When CO2 adsorbed on the amorphous HfO2 surface carrying 6.7 OH per square nanometre (associative (non-dissociative) adsorption at 0.84 nm⁻²) is calculated with ωB97M-V//r²SCAN+rVV10 (remark: not checked against measurements; one small patch, and a learned potential made the glass; at best metastable, as a reacted form is lower in r2SCAN+rVV10), the adsorption energy, defined as E(adsorbate/surface) − E(surface) − E(free adsorbate) is -0.51 eV.
When Mo((CH3)3CN)2(N(CH3)2)2 adsorbed on Mo(110) precovered with 1.1 (CH3)3CN per nm² (1.75 nm² surface supercell) is calculated with optB88-vdW//rev-vdW-DF2 (remark: the same calculation in rev-vdW-DF2 missed its lab check on clean surfaces; an adsorbed state may be short-lived), the energy of adsorption (negative = exothermic) is -4.34 eV and the adsorption energy relative to that on the clean surface (positive = destabilized) is 0.34 eV.
We ran rev-vdW-DF2//r²SCAN+rVV10 on Ti(OMe)4 adsorbed on Si(100)-(2×1), with one OH and one H on each dimer, and every OH on the same side of the row (associative (non-dissociative) adsorption at 0.85 nm⁻²) (remark: not checked against measurements; counts from the monomer, though the vapour can be largely dimers; at best metastable, as a reacted form is lower in r2SCAN+rVV10) and found that its adsorption energy, defined as E(adsorbate/surface) − E(surface) − E(free adsorbate) is -0.91 eV.
We ran RPBE-D3//r²SCAN+rVV10 on iPrOH adsorbed on amorphous SiO2 with 4.1 Si-CH3 per nm² (coverage 0.69 per nm², intact) (remark: not checked against measurements; one small patch, and a learned potential made the glass) and found that its adsorption energy, defined as E(adsorbate/surface) − E(surface) − E(free adsorbate) is -0.54 eV.